According to LDA (VWN), L12 Pt₃V (+3% biaxial strain in the (001) plane, other dimensions held) has a net magnetization of 0.32 Bohr magnetons per atom. In the lab, unstrained Pt3V (Cu3Au type, Pm-3m) shows a saturation moment per atom of 0.0253 μB (atomically ordered).
According to rev-vdW-DF2, PtSe₆SnV [P3m1] has a net magnetization of 0.14 Bohr magnetons per atom.
According to BLYP, γ-MnS [P63mc] (spins 90° spiral) has a net magnetization of 0.00 Bohr magnetons per atom.
According to r²SCAN+SOC, F₃Np [P6₃/m] has a net magnetization of 0.97 Bohr magnetons per atom.
At the r²SCAN level, Mg₂MnO₆Te [P1] (spins up-up-down) shows a net magnetization of 0.17 Bohr magnetons per atom.
According to GGA-PBEsol, B20 CrGe (spins tetrahedral) has a net magnetization of 0.00 Bohr magnetons per atom.
According to r²SCAN, Pd2Ni2Al [I4/mmm] has a net magnetization of 0.27 Bohr magnetons per atom.
At the r²SCAN+rVV10 level, Pd3PtNi6 [Cm] (Cm order with 36% unlike pairs) shows a net magnetization of 0.63 Bohr magnetons per atom.
According to GGA-PBEsol, Cl₆Cs₂NaTi [Fm3̄m] (at 6 GPa) has a net magnetization of 0.10 Bohr magnetons per atom.
According to r²SCAN, Cu₂NiO₄Sn [P2/m] (spins parallel) has a net magnetization of 0.25 Bohr magnetons per atom.
According to r²SCAN, NiWO4 [P2/c] (-2% biaxial strain in the (010) plane) has a net magnetization of 0.33 Bohr magnetons per atom.
At the HSE level, CdNi₈ [I4/mmm] shows a net magnetization of 0.64 Bohr magnetons per atom.
At the SOGGA level, Al₂Fe₆O [Fm3̄m] (spins 120° order) shows a net magnetization of 0.00 Bohr magnetons per atom.
At the HSE06+D3(BJ) level, MnI2 [C2/m] (on the lattice of MnAt2) shows a net magnetization of 0.00 Bohr magnetons per atom.
According to PBEsol+U, GdSn₃ [P4/mmm] (-1.5% uniaxial strain along [110]) has a net magnetization of 0.00 Bohr magnetons per atom.
According to GGA-PBEsol, C₂CrN₂Nb₃ [P3m1] (spins alternating (10-10) planes) has a net magnetization of 0.00 Bohr magnetons per atom.
According to GGA-PBEsol, InPdU [P6̄2m] has a net magnetization of 0.77 Bohr magnetons per atom. In the lab, it shows a saturation moment per atom of 0.1 μB (ZrNiAl type, single crystal, square-up +-++- structure below 8.5 K, neutron diffraction).
According to r²SCAN, Co3Si2 [R-3m] (on the lattice of Co3Ge2) has a net magnetization of 0.34 Bohr magnetons per atom.
At the HSE03 level, C₁₄H₂₀CuF₁₂N₂O₂ [P2/c] shows a net magnetization of 0.02 Bohr magnetons per atom.
According to HSE, Ca4Hf3RuO12 [P4/mmm] has a net magnetization of 0.10 Bohr magnetons per atom.
At the HSE level, C₄CrSiTi₂ [P3m1] (on the lattice of Ti2SiMoC4) shows a net magnetization of 0.25 Bohr magnetons per atom.
According to r²SCAN-L, kagome FeGe (+3% uniaxial strain along [0001]) has a net magnetization of 0.97 Bohr magnetons per atom. Measurements on unstrained FeGe (B20, P213) find a saturation moment per atom of 0.5 μB (bulk, field-saturated helimagnet).
According to GGA-PBEsol, Co₄Ga₂MnV [R3̄m] (R-3m order with 100% unlike pairs) has a net magnetization of 0.75 Bohr magnetons per atom.
According to r²SCAN, TiMnFe2Ir2Al2 [I-4] (remark: doubtful: the cells may be in different spin or electronic states, so their differences needn't come from the stated change) has a net magnetization of 0.86 Bohr magnetons per atom.
At the DFT-LDA level, F₆ReSr [R3̄] shows a net magnetization of 0.38 Bohr magnetons per atom.
At the MS0 level, CoCuO₄ [I4₁md] (at 12 GPa) shows a net magnetization of 0.34 Bohr magnetons per atom.
According to DFT-LDA, FeP₂SrV [I4̄m2] has a net magnetization of 0.19 Bohr magnetons per atom.
According to GGA-PBEsol, Mn5Au [P-62m] has a net magnetization of 0.08 Bohr magnetons per atom.
At the r²SCAN+SOC level, hcp Ni shows a net magnetization of 0.70 Bohr magnetons per atom. In the lab, Ni (Fm-3m) shows a saturation moment per atom of 0.605 μB.
At the r²SCAN+rVV10 level, CoMn₂N [P6̄m2] (remark: doubtful: the run may have ended in a false, metastable or unconverged electronic or spin state) shows a net magnetization of 0.93 Bohr magnetons per atom.
According to r²SCAN, Cu₄GeHfO₈ [C2/m] has a net magnetization of 0.29 Bohr magnetons per atom.
According to GGA-PBEsol, Co₂Hf₂Pt [P4/mbm] has a net magnetization of 0.12 Bohr magnetons per atom.